Calculated properties

Calculations on a neutral strontium vacancy defect (v_Sr) in SrSe (strontium selenide) (Fm3̄m) (32-atom simulation cell) with DFT (PBEsol) (remark: doubtful: the moment doesn't fit the electron count, so bands are partly filled on this k-mesh) yield a computed width of the largest electronic gap close to EF of 2.124 eV and a computed HOMO-LUMO gap of 0.000 eV. Measurements on undoped SrSe (NaCl type, Fm-3m) find a band gap of 3.81 eV (single crystal, 2 K, indirect, X conduction band to Γ valence band).
With PBE+D3(BJ), we obtain for a nanosheet of Bi₂Sb₄Se₃Te₆ (C2/m) (layer count 1) a computed Eg of 0.74 eV.
Calculations on indium at the tungsten position (In_W) in 2H-tungsten diselenide (1 in every 8 substituted) with PBE+D3(BJ) (remark: doubtful: the moment doesn't fit the electron count, so bands are partly filled on this k-mesh) yield a M_tot per cell of 0.663 Bohr magnetons and a maximum spin magnetic moment on a single atom of 0.071 Bohr magnetons.
Calculations on the (001) facet of galena (lead sulfide) (slab thickness = 12.0 Å) with DFT (PBE) yield an E_vac − E_VBM of 4.51 eV. Measurements on PbS (Fm-3m) find an ionisation energy of 5 eV (photoemission threshold).